Computed values

We ran PBE on trigonal HgAu₅SbO₆ (No. 163) (on the lattice of Ag5HgSbO6) and found that its mean NN distance is 2.136 Å and its average distance from the Au site to the atoms in its nearest-neighbour shell is 2.221 Å.
When a nanosheet of NaLuAsCl is calculated with PBEsol, the mean NN distance is 2.767 Å, the height difference Δz between the highest and lowest atoms is 4.308 Å, the cell length a is 4.106 Å and the ⟨dNN⟩ (Na site, 3-fold coordination) is 2.756 Å.